When Sr4CoTaO8 in Cmmm is calculated with r2SCAN (on a learned potential's structures, which DFT didn't relax again where its forces were small, with any size correction from that potential's own relaxations), the V_O hopping barrier E_mig for the easiest percolating pathway is 1.52 eV.
We ran r2SCAN (on a learned potential's structures, which DFT didn't relax again where its forces were small, with any size correction from that potential's own relaxations) on CaB2O4 in P21/c (ion: O, by: vacancy, directions: 1) and found that its V_O hopping barrier E_mig for the easiest percolating pathway is 0.55 eV.